Calculations on Pd₇Ti [P6̄m2] with EAM (force field) yield a frequency of the lowest Γ-point optical mode (negative values denote imaginary frequencies) of 75.79 1/cm.

Calculations on NiCoPt₂Ge₂ [P4̄m2] with MACE-MPA-0 (machine-learned potential) yield a frequency of the lowest Γ-point optical mode (negative values denote imaginary frequencies) of 53.37 1/cm.